Computed values

r2SCAN meta-GGA run on LiBr·H2O in Cmcm finished: electron Fröhlich coupling constant = 2.91, binding energy of the electron polaron = 128 meV, conduction-band polaron mass = 0.72 m₀, average LO phonon energy = 42 meV
r2SCAN+rVV10 and r2SCAN run on CdAl4Sb4S in R3m finished: electron Fröhlich coupling constant = 0.191, binding energy of the electron polaron = 6.0 meV, conduction-band polaron mass = 0.19 m₀, hole–LO-phonon Fröhlich coupling αh = 0.324, binding energy E_pol of a hole polaron = 10 meV, m* (hole polaron) = 0.59 m₀
r2SCAN+rVV10 and r2SCAN run on Ag1 In5 Te8 in P-42m finished: electron Fröhlich coupling constant = 0.260, binding energy of the electron polaron = 4.4 meV, conduction-band polaron mass = 0.11 m₀, average LO phonon energy = 17 meV
r2SCAN meta-GGA run on BaGa4O7 in P63/m finished: electron Fröhlich coupling constant = 1.65, binding energy of the electron polaron = 104 meV, conduction-band polaron mass = 0.43 m₀, average LO phonon energy = 62 meV
r2SCAN+rVV10 and r2SCAN run on Hf1 Se4 Te1 in C2/m finished: electron Fröhlich coupling constant = 0.563, binding energy of the electron polaron = 12 meV, conduction-band polaron mass = 0.17 m₀, hole–LO-phonon Fröhlich coupling αh = 0.652, binding energy E_pol of a hole polaron = 13 meV, m* (hole polaron) = 0.22 m₀
r2SCAN meta-GGA run on C1 Cl1 La2 N3 in Cmmm finished: electron Fröhlich coupling constant = 2.66, binding energy of the electron polaron = 132 meV, conduction-band polaron mass = 1.8 m₀, hole–LO-phonon Fröhlich coupling αh = 3.16, binding energy E_pol of a hole polaron = 159 meV, m* (hole polaron) = 3.0 m₀
r2SCAN meta-GGA run on Hg1 Mg3 O4 in Cmmm finished: electron Fröhlich coupling constant = 1.44, binding energy of the electron polaron = 95 meV, conduction-band polaron mass = 0.35 m₀, hole–LO-phonon Fröhlich coupling αh = 3.74, binding energy E_pol of a hole polaron = 256 meV, average LO phonon energy = 65 meV
r2SCAN+rVV10 and r2SCAN run on In2 P4 Sr3 in Pnnm finished: electron Fröhlich coupling constant = 0.493, binding energy of the electron polaron = 15 meV, conduction-band polaron mass = 0.19 m₀, hole–LO-phonon Fröhlich coupling αh = 0.841, binding energy E_pol of a hole polaron = 26 meV, m* (hole polaron) = 0.44 m₀